Calculated properties

Calculations on cubic NiPt2Se4 in Fd-3m with r2SCAN yield a negative of the ratio of the real to the imaginary part of the permittivity at 633 nm of 0.27, a total solar absorptance of an opaque surface of 45 %, a luminous transmittance T_lum for a 10 nm thin film of 31 % and an average interband ε₂ between 800 and 2500 nm of 29.
With r2SCAN, we obtain for monoclinic Ca2ZnSi in P21/m a negative of the ratio of the real to the imaginary part of the permittivity at 633 nm of 0.13, a total solar absorptance of an opaque surface of 47 %, a luminous transmittance T_lum for a 10 nm thin film of 29 %, a spectral width of the hyperbolic regime of 0.00 eV and an average interband ε₂ between 800 and 2500 nm of 21.
With r2SCAN, we obtain for CeMgTl in P-62m a negative of the ratio of the real to the imaginary part of the permittivity at 633 nm of 0.10, a total solar absorptance of an opaque surface of 42 %, a luminous transmittance T_lum for a 10 nm thin film of 21 %, a spectral width of the hyperbolic regime of 0.00 eV and an average interband ε₂ between 800 and 2500 nm of 34.
Calculations on trigonal Sn2Bi2Po5 in P-3m1 with r²SCAN+rVV10 yield a negative of the ratio of the real to the imaginary part of the permittivity at 633 nm of 0.75, a total solar absorptance of an opaque surface of 23 %, a luminous transmittance T_lum for a 10 nm thin film of 10 %, a spectral width of the hyperbolic regime of 0.00 eV and an average interband ε₂ between 800 and 2500 nm of 72.
With r²SCAN+rVV10, we obtain for orthorhombic AgBiGeTe3 in Imm2 a negative of the ratio of the real to the imaginary part of the permittivity at 633 nm of 0.35, a total solar absorptance of an opaque surface of 29 %, a luminous transmittance T_lum for a 10 nm thin film of 9 %, a spectral width of the hyperbolic regime of 0.00 eV and an average interband ε₂ between 800 and 2500 nm of 47.
Calculations on orthorhombic Sr5In2 in Ibam with r2SCAN yield a negative of the ratio of the real to the imaginary part of the permittivity at 633 nm of 0.36, a total solar absorptance of an opaque surface of 44 %, a luminous transmittance T_lum for a 10 nm thin film of 33 %, a spectral width of the hyperbolic regime of 0.00 eV and an average interband ε₂ between 800 and 2500 nm of 28.
Calculations on tetragonal Pd2TeO6 in P42/mnm with r2SCAN yield a negative of the ratio of the real to the imaginary part of the permittivity at 633 nm of 0.31, a total solar absorptance of an opaque surface of 55 %, a luminous transmittance T_lum for a 10 nm thin film of 64 %, a spectral width of the hyperbolic regime of 0.00 eV and an average interband ε₂ between 800 and 2500 nm of 28.